## initially unpassivated copper (100) surface with oxygen adsorbed to an areal density of 11.8 atoms/nm², 1.01 nm² surface cell
r2SCAN+rVV10 results
remark: a rebuilt layer, which a real surface needn't reach
back bonds broken per computational cell: 40